DFT results

r2SCAN meta-GGA gives MnSrAs₂ (space group Imm2, orthorhombic) a formation energy of -0.94 eV per atom.
r2SCAN+rVV10 predicts that FeOCl-type ZrNCl has a formation energy of -2.13 eV per atom.
r2SCAN meta-GGA predicts that BaTaO3 (space group Pm-3m) has a formation energy of -3.14 eV per atom.
r2SCAN+rVV10 predicts that Mn₂BaSb₂ (space group I4/mmm, tetragonal) has a formation energy of -0.74 eV per atom.
GGA-PBE predicts that VO₅As (space group P4/n, tetragonal) has a formation energy of -1.69 eV per atom.
r2SCAN+rVV10 predicts that Ge₉As₂Te₉ (space group Cm, monoclinic) has a formation energy of -0.02 eV per atom.
r2SCAN+rVV10 predicts that V₂NaF₆ (space group P3̄1m, trigonal) has a formation energy of -3.19 eV per atom.
r2SCAN+rVV10 predicts that TcLi₂I₆ (space group R3̄, rhombohedral) has a formation energy of -0.75 eV per atom.
r2SCAN+rVV10 gives TaSCl₃ (space group P2/c, monoclinic) a formation energy of -1.41 eV per atom.
PBE0 predicts that B₂SO₆ (space group P6/mcc, hexagonal) has a formation energy of -1.86 eV per atom.
r2SCAN meta-GGA gives Ca₂SrH₄Te (space group R3m, rhombohedral) a formation energy of -0.90 eV per atom.
r2SCAN meta-GGA gives AlPbCsTe₃ (space group Cmcm, orthorhombic) a formation energy of -0.81 eV per atom.